Calculated properties

## InHgTeI in P3m1, -1.6% biaxial strain in the (0001) plane
MACE-MPA-0+D3(BJ) (machine-learned potential) results
strain-induced change in total energy: 2.770 meV/atom
average in-plane stress (σ$_{xx}$ + σ$_{yy}$)/2 (tensile > 0): -0.774 GPa

## Ti$_{3}$C$_{2}$Si in P6$_{3}$/mmc, +0.75% shear strain between [11-20] and [0001]
CHGNet 0.3.0 (machine-learned potential) results
strain-induced change in total energy: 0.154 meV/atom
shear stress σ$_{s}$: 0.572 GPa

## Cd2Hg4S3Se3 in Cm, -2.4% biaxial strain in the (100) plane
DFT (PBEsol) results
strain-induced change in total energy: 4.454 meV/atom
average in-plane stress (σ$_{xx}$ + σ$_{yy}$)/2 (tensile > 0): -1.074 GPa

## Pd$_{2}$Rh$_{7}$Ni in C2, +1.6% biaxial strain in the (001) plane, other dimensions held
PET-OMat-S (machine-learned potential) results
strain-induced change in total energy: 10.97 meV/atom
average in-plane stress (σ$_{xx}$ + σ$_{yy}$)/2 (tensile > 0): 7.498 GPa

## AuSrAs in P-6m2, +2.4% biaxial strain in the (0001) plane
PET-OMAD-S (machine-learned potential) results
strain-induced change in total energy: 15.17 meV/atom
average in-plane stress (σ$_{xx}$ + σ$_{yy}$)/2 (tensile > 0): 3.979 GPa

## CuBC$_{4}$N$_{4}$ in P-43m, -2% biaxial strain in the (110) plane
DFT (PBEsol) results
strain-induced change in total energy: 1.968 meV/atom
average in-plane stress (σ$_{xx}$ + σ$_{yy}$)/2 (tensile > 0): -0.881 GPa

## Ru$_{2}$V$_{3}$ in P4/mmm, +2% biaxial strain in the (110) plane, other dimensions held
SevenNet-0 (machine-learned potential) results
strain-induced change in total energy: 16.79 meV/atom
average in-plane stress (σ$_{xx}$ + σ$_{yy}$)/2 (tensile > 0): 9.228 GPa

## Pd$_{7}$Fe in Fm-3m, +2.25% biaxial strain in the (110) plane
DFT (LDA) results
strain-induced change in total energy: 14.82 meV/atom
average in-plane stress (σ$_{xx}$ + σ$_{yy}$)/2 (tensile > 0): 7.513 GPa

## Hg$_{3}$MgS$_{4}$ in R3m, +4.5% biaxial strain in the (11-20) plane
DFT (PBEsol) results
strain-induced change in total energy: 26.21 meV/atom
average in-plane stress (σ$_{xx}$ + σ$_{yy}$)/2 (tensile > 0): 3.807 GPa

## Mo$_{2}$Y$_{2}$O$_{7}$ pyrochlore, -1% biaxial strain in the (001) plane
MACE-MPA-0 (machine-learned potential) results
strain-induced change in total energy: 2.391 meV/atom
average in-plane stress (σ$_{xx}$ + σ$_{yy}$)/2 (tensile > 0): -3.062 GPa

## α-cristobalite SiO$_{2}$, +4.5% shear strain between [001] and [100]
Vashishta (force field) results
strain-induced change in total energy: 2.665 meV/atom
shear stress σ$_{s}$: 1.403 GPa

## Hg3ZnSe4 in Amm2, +1% biaxial strain in the (100) plane
DFT (r2SCAN) results
strain-induced change in total energy: 1.359 meV/atom
average in-plane stress (σ$_{xx}$ + σ$_{yy}$)/2 (tensile > 0): 0.816 GPa

## Cu$_{4}$Y$_{2}$As$_{5}$ in I4/mmm, +1.6% uniaxial strain along [110]
PET-MAD-S 1.6 (machine-learned potential) results
strain-induced change in total energy: 1.482 meV/atom
σ (uniaxial, tension positive): 1.611 GPa

## Al$_{3}$GaP$_{4}$ in Pmm2, +1.5% biaxial strain in the (100) plane
GFN1-xTB (tight binding) results
strain-induced change in total energy: 3.853 meV/atom
average in-plane stress (σ$_{xx}$ + σ$_{yy}$)/2 (tensile > 0): 1.951 GPa

## Zn$_{6}$STe$_{5}$ in P3m1, -1.5% biaxial strain in the (10-10) plane
DFT (PBEsol) results
strain-induced change in total energy: 3.890 meV/atom
average in-plane stress (σ$_{xx}$ + σ$_{yy}$)/2 (tensile > 0): -1.497 GPa

## LiIO3 in P63, -1% uniaxial strain along [0001]
MACE-MPA-0 (machine-learned potential) results
strain-induced change in total energy: 0.191 meV/atom
σ (uniaxial, tension positive): -0.453 GPa

## α-TeVO$_{4}$ in P2$_{1}$/c, +0.5% biaxial strain in the (100) plane
PET-OMat-S+D3(BJ) (machine-learned potential) results
strain-induced change in total energy: 0.336 meV/atom
average in-plane stress (σ$_{xx}$ + σ$_{yy}$)/2 (tensile > 0): 0.865 GPa

## Co$_{3}$Si in P6$_{3}$/mmc, +1% uniaxial strain along [0001]
GFN1-xTB (tight binding) results
strain-induced change in total energy: 1.186 meV/atom
σ (uniaxial, tension positive): 3.003 GPa

## Au$_{2}$V in Cmcm, -1.5% biaxial strain in the (001) plane
PET-OMat-S (machine-learned potential) results
remark: doubtful
strain-induced change in total energy: 7.180 meV/atom
average in-plane stress (σ$_{xx}$ + σ$_{yy}$)/2 (tensile > 0): -4.832 GPa

## Al$_{9}$Cu$_{2}$ in P2$_{1}$/c, +4.5% shear strain between [010] and [100]
EAM (force field) results
strain-induced change in total energy: 1.711 meV/atom
shear stress σ$_{s}$: 0.711 GPa

## InRhRuHf in P-43m, +1.5% biaxial strain in the (111) plane
GAM results
strain-induced change in total energy: 7.596 meV/atom
average in-plane stress (σ$_{xx}$ + σ$_{yy}$)/2 (tensile > 0): 5.302 GPa

## BaBi2HfO6 in R3, +1.5% shear strain between [0001] and [1-100]
DFT (PBEsol) results
strain-induced change in total energy: 0.288 meV/atom
shear stress σ$_{s}$: 0.393 GPa

## Mg2LaTaO6 in R-3, +2% uniaxial strain along [11-20]
DFT (r2SCAN) results
strain-induced change in total energy: 3.418 meV/atom
σ (uniaxial, tension positive): 4.444 GPa

## Ni$_{7}$Pd$_{2}$Fe$_{2}$Mn in Pmm2, -1.5% biaxial strain in the (001) plane
MACE-MPA-0 (machine-learned potential) results
strain-induced change in total energy: 4.608 meV/atom
average in-plane stress (σ$_{xx}$ + σ$_{yy}$)/2 (tensile > 0): -4.242 GPa

## SnAgSb in P3m1, -0.5% biaxial strain in the (0001) plane
PET-OMAD-S (machine-learned potential) results
strain-induced change in total energy: 0.051 meV/atom
average in-plane stress (σ$_{xx}$ + σ$_{yy}$)/2 (tensile > 0): -0.069 GPa

## FeHf$_{3}$ in Cmcm, +3% biaxial strain in the (001) plane
CHGNet 0.3.0 (machine-learned potential) results
remark: doubtful: it relaxed to a cell whose proportions differ from the given one's by over 8%
strain-induced change in total energy: 7.976 meV/atom
average in-plane stress (σ$_{xx}$ + σ$_{yy}$)/2 (tensile > 0): 2.437 GPa

## Hf4MoWPb2 in P4/mmm, +2% biaxial strain in the (100) plane
DFT (r2SCAN) results
remark: doubtful
strain-induced change in total energy: 7.473 meV/atom

## Mg2LaAs2 in P-3m1, +4.5% biaxial strain in the (0001) plane
DFT (PBEsol) results
remark: doubtful
strain-induced change in total energy: 29.13 meV/atom

## ZnSiO$_{3}$ in Ibam, -1% uniaxial strain along [001]
DFT (r2SCAN) results
strain-induced change in total energy: 0.827 meV/atom
σ (uniaxial, tension positive): -1.884 GPa

## AlTi$_{2}$BaO$_{6}$ in Cm, +2% uniaxial strain along [001], other dimensions held
MACE-MPA-0 (machine-learned potential) results
strain-induced change in total energy: 4.380 meV/atom
σ (uniaxial, tension positive): 5.970 GPa

## Nb4MoSi3C8 in P3m1, +1.6% biaxial strain in the (0001) plane
DFT (PBEsol) results
strain-induced change in total energy: 6.624 meV/atom
average in-plane stress (σ$_{xx}$ + σ$_{yy}$)/2 (tensile > 0): 5.471 GPa

## Cd$_{2}$SSe in R-3m, +4.5% shear strain between [1-100] and [11-20]
SevenNet-0 (machine-learned potential) results
strain-induced change in total energy: 3.248 meV/atom
shear stress σ$_{s}$: 1.039 GPa